Ta2Mn3Ge (space group No. 194) | r²SCAN | largest local moment 2.18 μB | magnetisation μ0M 0.00 T | abs((N_↑ − N_↓)/(N_↑ + N_↓)) at EF 0.00 % | energetic preference for ferromagnetism over the lowest-lying alternative ordering -38 meV per magnetic atom